| formula | symmetry | functional | result | experiment |
|---|---|---|---|---|
| NbReMo2Se8 | Pmm2 | r2SCAN+D3(BJ) | ρ 7.448 g/cm3; mean distance to the closest neighbouring atom 2.524 Å; lattice parameter along the a axis 3.365 Å; b-axis lattice constant 12.64 Å; unit-cell edge length c 5.781 Å; average Re-site bond length (6 nearest neighbors) 2.509 Å | - |
| Rb₂AsPSe₆ | No. 44 | DFT-HSE06 | ρ 3.647 g/cm3; mean distance to the closest neighbouring atom 2.515 Å; lattice parameter along the a axis 7.488 Å; b-axis lattice constant 9.155 Å; unit-cell edge length c 9.971 Å; average distance between P and its 4 nearest neighbours 2.215 Å | - |
| Ca2La4Sn2CN | I4/mmm | DFT-r2SCAN | ρ 5.616 g/cm3; mean distance to the closest neighbouring atom 2.743 Å; lattice parameter along the a axis 7.300 Å; unit-cell edge length c 9.979 Å; average distance between N and its 6 nearest neighbours 2.544 Å; average distance between C and its 6 nearest neighbours 2.560 Å | - |
| lanthanum(III) oxide | No. 12 | DFT-PBEsol | ρ 6.778 g/cm3; mean distance to the closest neighbouring atom 2.418 Å; lattice parameter along the a axis 6.767 Å; b-axis lattice constant 3.905 Å; unit-cell edge length c 6.041 Å; conventional unit cell angle β 90.03 deg | La2O3 (hexagonal, P-3m1): density 6.565 g/cm³ |
| ordered VS₁.₂₅Te₀.₇₅ | No. 156 | rVV10 | ρ 4.859 g/cm3; mean distance to the closest neighbouring atom 2.503 Å; lattice parameter along the a axis 3.436 Å; unit-cell edge length c 24.97 Å; average V-site bond length (6 nearest neighbors) 2.521 Å | - |
| Hf2Pb2CGe3 | Pmm2 | DFT-r2SCAN | ρ 8.008 g/cm3; mean distance to the closest neighbouring atom 2.523 Å; lattice parameter along the a axis 3.359 Å; b-axis lattice constant 4.617 Å; unit-cell edge length c 13.39 Å; average Hf-site bond length (4 nearest neighbors) 2.539 Å | - |
| TiSi₃O₈ | No. 10 | DFT-r2SCAN | ρ 4.272 g/cm3; mean distance to the closest neighbouring atom 1.795 Å; lattice parameter along the a axis 4.285 Å; b-axis lattice constant 2.728 Å; unit-cell edge length c 8.649 Å; conventional unit cell angle β 90.11 deg | - |
| magnesium germanium diarsenide | No. 33 | DFT-HSE06 | ρ 4.131 g/cm3; mean distance to the closest neighbouring atom 2.470 Å; lattice parameter along the a axis 7.028 Å; b-axis lattice constant 8.384 Å; unit-cell edge length c 6.735 Å; average distance between Mg and its 4 nearest neighbours 2.623 Å | - |
| HfZn2Ga | F222 | DFT-r2SCAN | ρ 9.494 g/cm3; mean distance to the closest neighbouring atom 2.824 Å; average distance between Ga and its 12 nearest neighbours 2.863 Å; average distance between Zn and its 12 nearest neighbours 2.863 Å | - |
| intermetallic SrAuBi | No. 187 | DFT-r2SCAN | ρ 8.907 g/cm3; mean distance to the closest neighbouring atom 3.052 Å; lattice parameter along the a axis 4.808 Å; unit-cell edge length c 4.596 Å; average Au-site bond length (3 nearest neighbors) 2.776 Å | - |
| KLi₂BP₂ | No. 139 | DFT-PBEsol | ρ 1.742 g/cm3; mean distance to the closest neighbouring atom 2.262 Å; lattice parameter along the a axis 4.483 Å; unit-cell edge length c 11.92 Å; average Li-site bond length (4 nearest neighbors) 2.548 Å | - |
| intermetallic SrMgAu₂ | No. 123 | DFT-r2SCAN | ρ 9.321 g/cm3; mean distance to the closest neighbouring atom 2.978 Å; lattice parameter along the a axis 3.567 Å; unit-cell edge length c 7.085 Å; average Sr-site bond length (14 nearest neighbors) 3.405 Å | - |
| Sb₃Se₂ | No. 166 | DFT-r2SCAN | ρ 6.098 g/cm3; mean distance to the closest neighbouring atom 2.871 Å; lattice parameter along the a axis 4.102 Å; unit-cell edge length c 29.34 Å; average Se-site bond length (6 nearest neighbors) 3.142 Å | - |
| Ca2TaN3 | C2/c | DFT-HSE06 | ρ 5.484 g/cm3; mean distance to the closest neighbouring atom 2.101 Å; lattice parameter along the a axis 10.32 Å; b-axis lattice constant 6.738 Å; unit-cell edge length c 5.909 Å; conventional unit cell angle β 116.6 deg | - |
| AlBiO₂ (aluminum bismuth oxide) | No. 12 | DFT-r2SCAN | ρ 8.152 g/cm3; mean distance to the closest neighbouring atom 2.099 Å; lattice parameter along the a axis 5.344 Å; b-axis lattice constant 3.052 Å; unit-cell edge length c 6.921 Å; conventional unit cell angle β 104.8 deg | - |
| K₃SeO₄H | No. 215 | DFT-r2SCAN | ρ 2.495 g/cm3; mean distance to the closest neighbouring atom 2.150 Å; lattice parameter along the a axis 5.582 Å; average K-site bond length (6 nearest neighbors) 2.776 Å | - |